Computed values

r2SCAN run on SrB2Se4 (Cc) finished: Bader partial charge averaged over Sr sites = 1.58 e, Bader partial charge averaged over B sites = 0.92 e, Bader partial charge averaged over Se sites = -0.86 e